DFT results

formula  symmetry  system  method  remark  result
normal spinel magnesium aluminate  -  Na_Mg  DD-RSH-CAM  a lower state may be missing; the host's gap may be too wide; this method missed its lab check  (0/1-) level relative to the valence band maximum 2.52 eV; (0/1-) level's depth below the conduction band minimum 6.71 eV
Si(001)-(2×1):H surface (termination intact outside the sites involved)  -  band of the antisymmetric Ge-H stretch of GeH3 bonded to Ge (2 modes per cell) at the reacting site after the step GeH4(g) → GeH3* + H* (at the two atoms of one dimer (bare Si and bare Ge)), 2.4 nm² supercell  DFT-PBEsol  not checked against measurements; the product may have lower forms; rough, from few k-points  total in-plane IR intensity per cell (both components added) 190 km/mol
the reaction Mo(N(CH3)2)(NH)* → Mo(N(CH3)2)N* + H* on Mo/N-terminated β-Mo2N(001)  -  -  harmonic transition-state theory on optB88-vdW//rev-vdW-DF2  the same calculation in rev-vdW-DF2 missed its lab check on barriers  log10 k_fwd (s⁻¹) at 200 °C 1.0; log10 k_fwd (s⁻¹) at 300 °C 3.1; log10 k_fwd (s⁻¹) at 400 °C 4.6; log10 of the reverse rate constant in s⁻¹ at 300 °C, per site at unit coverages 3.6
bare Pt(111)  -  tricarbonyl(trimethylenemethane)ruthenium adsorbed on a full inhibitor layer of butanethiol (bound by BuSH → C4H9S* + ½ H2; 5.4 per nm²), 1.67 nm² cell  r²SCAN+rVV10  -  shortest distance from the molecule's O to an inhibitor's H 2.62 Å; precursor Ru height above the top non-hydrogen atom of the undisturbed layer 2.8 Å; Q_Bader(adsorbate) -0.02 e
amorphous In-Ga-Zn oxide (In:Ga:Zn = 1:3:6)  -  O atom (neighbours Ga at 1.84 Å (which has 4 O), Ga at 1.87 Å (4 O), Zn at 2.01 Å (5 O)), defect-free, quenched sample 1, 1 eV broadening, energy scale calibrated to ZnO's measured peak  LAK with a full core hole on r²SCAN geometries  such values missed their lab check; a learned potential made the glass  O K-edge onset energy (σ = 0.25 Mb) 532.25 eV; centroid energy of the O K-edge absorption spectrum between 528 and 548 eV 538.73 eV; O K-edge XAS peak position (1st of 4 peaks) 534.5 eV; photon energy of O K-edge absorption peak 2 of 4 537.2 eV; O K-edge XAS peak energy E_peak (3rd of 4) 539.6 eV; O K-edge XANES peak energy (peak 4 of 4) 543.3 eV
O at the (11-24)[1-100] symmetric tilt grain boundary in hcp Ru  -  one solute atom per 0.65 nm²  DFT (r2SCAN)  not checked against measurements; the host has moments that may be an artifact  solute segregation energy at the fracture surface, lowest-energy site of both surfaces, relative to an interstitial site in bulk Ru (negative means attraction to the surface) -4.13 eV
near-interface Ge dangling bond with three Ge back-bonds at GeO2/Ge(001)  -  0.9 Å into the Ge from interface 1, total charge 0, reaction: Ge• + HF → Ge-F + H  LC-ωPBE  one path at one site in one model; a route with other bond changes is lower; more than one step, with one saddle converged; not checked against measurements  ΔE‡ (forward) 1.63 eV; energy of the transition state relative to the final state 0.08 eV
clean α-Al2O3(0001) surface  -  ordered monolayer of the thiol C6HF5S (R-SH → RS* + H*, R = pentafluorophenyl, H* on a surface anion), 3.41 molecules per square nanometre, with 2 in the computational cell  optB88-vdW on rev-vdW-DF2 geometries  this kind of calculation missed its lab check; such changes were mostly too negative  coating-induced work function change Δφ from the vacuum level shift under flat-band conditions 1.60 eV
isolated system of one neutral argon atom and one neutral cesium atom  -  lowest electronic state found, head-on collision, vs. center-of-mass energy  scalar-relativistic PBE0  not checked against measurements  minimum approach distance at an energy of 1000 eV 0.601 Å; minimum approach distance at an energy of 3000 eV 0.4076 Å
gas-phase dissociative electron attachment e⁻ + InMe2(AsH3) → InMe(AsH3) + CH3⁻  -  -  PBE0-D3(BJ)//ωB97X-D3(BJ)  not checked against measurements  reaction threshold energy from thermochemistry at 0 K 1.25 eV
thermal ALD of MoSi2 on Si-terminated tetragonal MoSi2(112) from Mo(CO)6, then SiH3Cl  -  doses: 10 Pa for 2 s then 100 Pa for 10 s, with 5 s purges  a mean-field microkinetic model on r²SCAN+rVV10//rev-vdW-DF2 (worse than guessing on published processes)  this model missed its lab check; the model has no sink for the precursor's carbon, so any that stays limits growth; saturation is unsure, as dense layers rebuild the surface; no growth of MoSi2; that may be false, as this functional puts deposition too far uphill  net Mo growth per cycle at 400 °C 0.0083 atoms/nm²; net Si growth per cycle at 400 °C 0.017 atoms/nm²
amorphous SiO2 with a methylated surface, used as a model of SiOCH, having 2.8 Si-CH3 and 1.4 OH per square nanometer  -  RuO4 adsorbed on a full inhibitor layer of 1,3-dimethylimidazol-2-ylidene (bound by IMe + H* → C5H9N2*; 0.7 per nm²), 1.45 nm² surface unit cell  r²SCAN+rVV10  one patch of a glass that a learned potential made; the slab may have a lower form  shortest Ru–O distance between the molecule and the surface (Ru in the molecule, O in the surface) 3.20 Å; precursor Ru height above the top non-hydrogen atom of the undisturbed layer 0.6 Å; Q_Bader(adsorbate) -0.06 e
hydroxylated m-ZrO2(-111) with 4.5 bridging OH/nm²  -  MoO2Cl2 adsorbed, 1.33 nm² surface unit cell  r²SCAN+rVV10  includes a rearrangement of the surface  change in the surface-normal dipole moment per cell on adsorption, positive if its positive end is on the vacuum side -0.50 e Å; zero-point vibrational energy correction to E_ads 0.02 eV; entropy of adsorption in the harmonic approximation at 250 °C and 1 bar -192 J/(mol K)
Al at an Ru site in a-Ru50Ta50  -  averaged over the different sites  DFT (r2SCAN)  not checked against measurements; a learned potential made the glass; only 1 site gave a value; sites were chosen for an easy hop of the host's atom  defect-pair binding energy with a neighbouring V_Ru (positive: attractive, negative: repulsive) -0.10 eV; activation barrier for a jump into an adjacent vacant Ru site 0.95 eV
Pd adatom on freestanding pristine h-BN monolayer, biaxially stretched by 6%  -  -  r²SCAN+rVV10  not checked against measurements  Eb for penetration through the sheet, from the landing site 3.96 eV
BaAg5  P6/mmm  -  r²SCAN+SOC + Boltzmann transport  the same calculation in r2SCAN missed its lab check  electrical resistivity due to phonon scattering at 673 K, current along a 74.5 μΩ·cm; ρc(673 K), phonon-limited 24.7 μΩ·cm; direction-averaged phonon-limited resistivity at 673 K 44.6 μΩ·cm